DFT results

| crystal | symmetry | system | functional | remark | O diffusion activation energy E<sub>a</sub> (pristine crystal, MD with a DFT-corrected MLIP) [eV] |
|---|---|---|---|---|---|
| BaFeO2 | P42/mmc | element: O, temperature: 1200, vacancies: 0 | PET-OMat corrected by r²SCAN+U, by classical dynamics | from a line fitted to a curved Arrhenius plot | 0.85 |